Crystal	Symmetry	Case	Method	E_form [eV]
alpha-CTa2	-	V_{C}⁰ defect, 27-atom supercell, C-rich conditions	SevenNet-l3i5 (machine-learned potential)	2.33
Mg4HfTiO8	P2221	neutral Mg vacancy (site 2 of 3), 28-atom cell, from the pure elements	SevenNet-0+D3(BJ) (machine-learned potential)	8.27